First-principles data

formula & case & method & remark & distance from the As atom to its nearest neighbour, F (charge +1) [Å] & displacement of the As atom from the lattice site (charge +1) [Å] & distance from the As atom to its nearest neighbour, Mg (charge 0) [Å] & displacement of the As atom from the lattice site (charge 0) [Å] & distance from the As atom to its nearest neighbour, Mg (charge -1) [Å] & displacement of the As atom from the lattice site (charge -1) [Å] \\
\hline
sellaite (MgF₂) & As_F & HSE & this charge state isn't settled & 1.93 & 0.82 & 2.34 & 0.17 & 2.39 & 0.99 \\